{"compound": "LaCu4P3", "space_group": "P4/nmm", "system": "r2SCAN structure", "method": "LAK + Boltzmann transport with a constant relaxation time", "remark": "the same calculation in r2SCAN missed its lab check on Hall coefficients for a constant mean free path; a component's sign depends on the scattering that is assumed", "ordinary weak-field Hall coefficient at 295 K (negative if electron-like) (field along a) [×10⁻¹⁰ m³/C]": 9.38, "ordinary weak-field Hall coefficient at 295 K (negative if electron-like) (field along c) [×10⁻¹⁰ m³/C]": -3.65, "ordinary weak-field Hall coefficient at 295 K (negative if electron-like) (averaged over directions) [×10⁻¹⁰ m³/C]": 5.04}
{"compound": "HfCuGe2", "space_group": "#129", "system": "after r2SCAN structural relaxation", "method": "r2SCAN + SOC + Boltzmann transport with a constant relaxation time", "remark": "the same calculation in r2SCAN missed its lab check on Hall coefficients for a constant mean free path", "ordinary weak-field Hall coefficient at 295 K (negative if electron-like) (field along a) [×10⁻¹⁰ m³/C]": 3.90, "ordinary weak-field Hall coefficient at 295 K (negative if electron-like) (field along c) [×10⁻¹⁰ m³/C]": -0.089, "ordinary weak-field Hall coefficient at 295 K (negative if electron-like) (averaged over directions) [×10⁻¹⁰ m³/C]": 2.57}
{"compound": "L12 NbZn3", "system": "after r2SCAN structural relaxation", "method": "PBEsol + Boltzmann transport with a constant mean free path", "remark": "the same calculation in r2SCAN missed its lab check; the mean Hall coefficient's sign depends on the scattering that is assumed", "ordinary weak-field Hall coefficient at 295 K (negative if electron-like) [×10⁻¹⁰ m³/C]": 0.524}
{"compound": "BaCuP", "space_group": "#194", "system": "after r2SCAN structural relaxation", "method": "LAK + Boltzmann transport with a constant mean free path", "remark": "the same calculation in r2SCAN missed its lab check; the mean Hall coefficient's sign depends on the scattering that is assumed; so anisotropic that a polycrystal's value can lie far from the mean", "ordinary weak-field Hall coefficient at 295 K (negative if electron-like) (field along a) [×10⁻¹⁰ m³/C]": -69.4, "ordinary weak-field Hall coefficient at 295 K (negative if electron-like) (field along c) [×10⁻¹⁰ m³/C]": 47.7, "ordinary weak-field Hall coefficient at 295 K (negative if electron-like) (averaged over directions) [×10⁻¹⁰ m³/C]": -30.3}
{"compound": "froodite (PdBi2)", "system": "r2SCAN-relaxed structure, b < c < a", "method": "LAK + Boltzmann transport with a constant relaxation time", "remark": "the same calculation in r2SCAN missed its lab check on Hall coefficients for a constant mean free path", "ordinary weak-field Hall coefficient at 295 K (negative if electron-like) (averaged over directions) [×10⁻¹⁰ m³/C]": 2.68}
{"compound": "CrB-type NiB", "system": "r2SCAN-optimized geometry with lattice parameters a < c < b", "method": "PBEsol + Boltzmann transport with a constant mean free path", "remark": "the same calculation in r2SCAN missed its lab check", "ordinary weak-field Hall coefficient at 295 K (negative if electron-like) (field along a) [×10⁻¹⁰ m³/C]": 0.816, "ordinary weak-field Hall coefficient at 295 K (negative if electron-like) (field along b) [×10⁻¹⁰ m³/C]": 2.97, "ordinary weak-field Hall coefficient at 295 K (negative if electron-like) (field along c) [×10⁻¹⁰ m³/C]": 0.976, "ordinary weak-field Hall coefficient at 295 K (negative if electron-like) (averaged over directions) [×10⁻¹⁰ m³/C]": 1.59}
{"compound": "La2C2Cl", "space_group": "#15", "system": "r2SCAN-relaxed structure, b < c < a", "method": "PBEsol + Boltzmann transport with a constant mean free path", "remark": "the same calculation in r2SCAN missed its lab check; the mean Hall coefficient's sign depends on the scattering that is assumed; so anisotropic that a polycrystal's value can lie far from the mean; numerically unsure, as it hardly conducts in one direction", "ordinary weak-field Hall coefficient at 295 K (negative if electron-like) (averaged over directions) [×10⁻¹⁰ m³/C]": 17.7}
{"compound": "LaNiSb", "space_group": "#194", "system": "after r2SCAN structural relaxation", "method": "r2SCAN + SOC + Boltzmann transport with a constant mean free path", "remark": "the same calculation in r2SCAN missed its lab check; the mean Hall coefficient's sign depends on the scattering that is assumed; so anisotropic that a polycrystal's value can lie far from the mean", "ordinary weak-field Hall coefficient at 295 K (negative if electron-like) (field along a) [×10⁻¹⁰ m³/C]": -8.15, "ordinary weak-field Hall coefficient at 295 K (negative if electron-like) (field along c) [×10⁻¹⁰ m³/C]": -0.092, "ordinary weak-field Hall coefficient at 295 K (negative if electron-like) (averaged over directions) [×10⁻¹⁰ m³/C]": -5.46}
{"compound": "Mg2Ni3Si Laves phase", "system": "after r2SCAN structural relaxation", "method": "r2SCAN + Boltzmann transport with a constant mean free path", "remark": "this method missed its lab check; a component's sign depends on the scattering that is assumed; so anisotropic that a polycrystal's value can lie far from the mean", "ordinary weak-field Hall coefficient at 295 K (negative if electron-like) (field along a) [×10⁻¹⁰ m³/C]": 2.68, "ordinary weak-field Hall coefficient at 295 K (negative if electron-like) (field along c) [×10⁻¹⁰ m³/C]": 6.75, "ordinary weak-field Hall coefficient at 295 K (negative if electron-like) (averaged over directions) [×10⁻¹⁰ m³/C]": 4.04}
{"compound": "LuHCl", "space_group": "#166", "system": "after r2SCAN structural relaxation", "method": "LAK + Boltzmann transport with a constant mean free path", "remark": "the same calculation in r2SCAN missed its lab check; without dispersion, so weakly bound layers or chains may lie too far apart; a component's sign depends on the scattering that is assumed; so anisotropic that a polycrystal's value can lie far from the mean", "ordinary weak-field Hall coefficient at 295 K (negative if electron-like) (field along a) [×10⁻¹⁰ m³/C]": -93.3, "ordinary weak-field Hall coefficient at 295 K (negative if electron-like) (field along c) [×10⁻¹⁰ m³/C]": -27.3, "ordinary weak-field Hall coefficient at 295 K (negative if electron-like) (averaged over directions) [×10⁻¹⁰ m³/C]": -71.3}
{"compound": "YPd2Ga", "space_group": "#62", "system": "r²SCAN geometry, cell setting with c < b < a", "method": "r2SCAN + SOC + Boltzmann transport with a constant relaxation time", "remark": "the same calculation in r2SCAN missed its lab check on Hall coefficients for a constant mean free path", "ordinary weak-field Hall coefficient at 295 K (negative if electron-like) (field along a) [×10⁻¹⁰ m³/C]": 0.980, "ordinary weak-field Hall coefficient at 295 K (negative if electron-like) (field along b) [×10⁻¹⁰ m³/C]": 2.42, "ordinary weak-field Hall coefficient at 295 K (negative if electron-like) (field along c) [×10⁻¹⁰ m³/C]": 2.67, "ordinary weak-field Hall coefficient at 295 K (negative if electron-like) (averaged over directions) [×10⁻¹⁰ m³/C]": 2.02}
{"compound": "NbSe3", "space_group": "#11", "system": "r²SCAN geometry, b < a < c setting", "method": "LAK + Boltzmann transport with a constant relaxation time", "remark": "the same calculation in r2SCAN missed its lab check on Hall coefficients for a constant mean free path; without dispersion, so weakly bound layers or chains may lie too far apart; so anisotropic that a polycrystal's value can lie far from the mean; numerically unsure, as it hardly conducts in one direction", "ordinary weak-field Hall coefficient at 295 K (negative if electron-like) (averaged over directions) [×10⁻¹⁰ m³/C]": -34.8}
{"compound": "Nb5Ge3B", "space_group": "P63/mcm", "system": "r2SCAN structure", "method": "r2SCAN + SOC + Boltzmann transport with a constant mean free path", "remark": "the same calculation in r2SCAN missed its lab check; a component's sign depends on the scattering that is assumed", "ordinary weak-field Hall coefficient at 295 K (negative if electron-like) (field along a) [×10⁻¹⁰ m³/C]": -1.44, "ordinary weak-field Hall coefficient at 295 K (negative if electron-like) (field along c) [×10⁻¹⁰ m³/C]": 2.04, "ordinary weak-field Hall coefficient at 295 K (negative if electron-like) (averaged over directions) [×10⁻¹⁰ m³/C]": -0.279}
{"compound": "half-Heusler MgNiBi", "space_group": "#216", "system": "after r2SCAN structural relaxation", "method": "r2SCAN + Boltzmann transport with a constant mean free path", "remark": "this method missed its lab check", "ordinary weak-field Hall coefficient at 295 K (negative if electron-like) [×10⁻¹⁰ m³/C]": 2.11}
{"compound": "L10 PtCd", "system": "after r2SCAN structural relaxation", "method": "r2SCAN + SOC + Boltzmann transport with a constant relaxation time", "remark": "the same calculation in r2SCAN missed its lab check on Hall coefficients for a constant mean free path; the mean Hall coefficient's sign depends on the scattering that is assumed", "ordinary weak-field Hall coefficient at 295 K (negative if electron-like) (field along a) [×10⁻¹⁰ m³/C]": -0.434, "ordinary weak-field Hall coefficient at 295 K (negative if electron-like) (field along c) [×10⁻¹⁰ m³/C]": 1.44, "ordinary weak-field Hall coefficient at 295 K (negative if electron-like) (averaged over directions) [×10⁻¹⁰ m³/C]": 0.189}
{"compound": "Re3N", "space_group": "P-6m2", "system": "r2SCAN structure", "method": "r2SCAN + SOC + Boltzmann transport with a constant mean free path", "remark": "the same calculation in r2SCAN missed its lab check", "ordinary weak-field Hall coefficient at 295 K (negative if electron-like) (field along a) [×10⁻¹⁰ m³/C]": 0.238, "ordinary weak-field Hall coefficient at 295 K (negative if electron-like) (field along c) [×10⁻¹⁰ m³/C]": -1.89, "ordinary weak-field Hall coefficient at 295 K (negative if electron-like) (averaged over directions) [×10⁻¹⁰ m³/C]": -0.472}